Computed values

We ran r2SCAN on K2F (No. 194) and found that its E_form is -1.8 eV atom⁻¹.

We ran r2SCAN on W4B7N7S8 (No. 174) and found that its cell volume per atom is 15 Å³/atom.

When La4Si2PO8Cl (P21/m) is calculated with r2SCAN, the cell volume per atom is 16 Å³/atom.

When the (131) surface of Sc3SbSe2 (C2/c) is calculated with r2SCAN, the ΔE_ads of undissociated H2 at the r²SCAN level is -0.18 eV.

When SrTlGe4N7 (No. 159) (no spin) is calculated with r2SCAN, the E_form is -0.2 eV atom⁻¹.

When In4Y2O9 (No. 185) is calculated with r2SCAN, the density is 6.29 g/cm3 and the E_coh is 5.35 eV atom⁻¹.

We ran r2SCAN on the (01-12) face of ordered Ga0.75Al1.25O3 (No. 161) (remark: may be polar) and found that its γ_surf is 2.0 J m⁻².

When Ni15Mg8CuO24 (No. 8) is calculated with HSE06, the calculated band gap is 3.0 eV.

When the neutral v_{O} defect in Tc2RhO6 (No. 162) is calculated with r²SCAN with the RPA's correction, the RPA-corrected oxygen vacancy formation energy is 3.51 eV.

When NiCs5As2 (No. 164) is calculated with r2SCAN, the E_form is -0.4 eV atom⁻¹.

When Th2MgO2Te3 (No. 139) is calculated with r²SCAN+rVV10, the density is 7.79 g/cm3, the energy relative to the most stable decomposition products is 51 meV/atom and the E_coh is 5.83 eV atom⁻¹.

When Cu2Mg2Ca3As4 (No. 164) is calculated with r2SCAN, the cell volume per atom is 21 Å³/atom.

We ran r2SCAN on Fe3Sb (Pm-3n) and found that its cell volume per atom is 14 Å³/atom.

When NaHf3Zr6Al6C12Bi2 (No. 164) is calculated with r²SCAN, for its lowest face, the γ_s is 0.28 J m⁻² and the work function is 3.81 eV.

We ran r2SCAN on Sn3Zr10Ge4 (No. 157) (no spin) and found that its cell volume per atom is 21 Å³/atom.

When Re3W2O2N8H5 (No. 1) is calculated with r²SCAN+rVV10, the E_form is -0.6 eV atom⁻¹.